Computed values

According to r2SCAN-L, La$_8$GeSe$_4$S$_3$ (R$\bar{3}$m) has a density of states within about 0.4 eV of the Fermi level of 0.513 states/eV per atom.

According to r2SCAN, a neutral Rh vacancy (site 2 of 2) in NbMnRh6 (P4/mmm) (32-atom cell) has a density of states within about 0.4 eV of the Fermi level of 0.905 states/eV per atom, a spin polarisation near the Fermi level of 9.59 %, a net spin moment of the cell of 15.29 μB and a largest spin moment on one atom of 4.021 μB.

According to PBEsol, Ni substituting for Pt in L12 Fe3Pt (Pm-3m) (1 in 8) has a density of states within about 0.4 eV of the Fermi level of 1.250 states/eV per atom, a spin polarisation near the Fermi level of -26.21 %, a net spin moment of the cell of 64.97 μB and a largest spin moment on one atom of 2.626 μB.

According to rVV10, substitutional O on the Se site (site 6 of 6) in Hf$_4$SSe$_6$Te (P3m1) (site fraction 1/24) (remark: doubtful) has a density of states within about 0.4 eV of the Fermi level of 0.162 states/eV per atom.

According to HSE12, substitutional Cr on the Al site in Zr$_3$AlC$_2$ MAX phase (P6$_3$/mmc) (site fraction 1/6) has a density of states within about 0.4 eV of the Fermi level of 0.237 states/eV per atom, a spin polarisation near the Fermi level of -6.10 %, a net spin moment of the cell of 4.967 μB and a largest spin moment on one atom of 4.465 μB.

According to optPBE-vdW, Au substituting for Zn in Ba3Pd4Zn4 (I-42m) (1 in 12) has a density of states within about 0.4 eV of the Fermi level of 0.553 states/eV per atom.

According to HSE06, a neutral Si vacancy (site 1 of 2) in SrCaIr$_2$Si$_2$ (P4mm) (calculated in a cell of 24 atoms) has a density of states within about 0.4 eV of the Fermi level of 0.391 states/eV per atom.

According to r2SCAN, Mo3ScCo8 (P1) (close pair) (remark: doubtful) has a density of states within about 0.4 eV of the Fermi level of 0.851 states/eV per atom, a spin polarisation near the Fermi level of -0.24 %, a net spin moment of the cell of 9.72 μB and a largest spin moment on one atom of 1.470 μB.

According to r2SCAN, substitutional Ga on the Al site (next to 6 Al and 8 Ru) in Ru$_3$AuAl$_4$ (Pmmm) (site fraction 1/16) has a density of states within about 0.4 eV of the Fermi level of 0.240 states/eV per atom.

According to HSE06, substitutional Ga on the Al site (site 1 of 3) in AgAl$_5$ (P4/mmm) (site fraction 1/20) has a density of states within about 0.4 eV of the Fermi level of 0.323 states/eV per atom.

At the HSE06 level, rock salt ScSe (Fm$\bar{3}$m) shows a density of states within about 0.4 eV of the Fermi level of 0.497 states/eV per atom.

According to LDA, Ge substituting for Pd in δ-Pd2Al3 (P-3m1) (3.57% Ge) has a density of states within about 0.4 eV of the Fermi level of 0.224 states/eV per atom.

According to LDA, substitutional Ni on the Cu site in Ti$_3$Cu$_2$O (P4$_1$32) (site fraction 1/8) has a density of states within about 0.4 eV of the Fermi level of 0.952 states/eV per atom.

At the HISS level, Pt$_5$Ge$_2$ (C2/c) shows a density of states within about 0.4 eV of the Fermi level of 0.353 states/eV per atom.

At the r2SCAN+SOC level, L1₁-ordered PtCu shows a density of states within about 0.4 eV of the Fermi level of 0.504 states/eV per atom.

According to HSE12s, Ti4Cu3Al (P4mm) has a density of states within about 0.4 eV of the Fermi level of 0.368 states/eV per atom.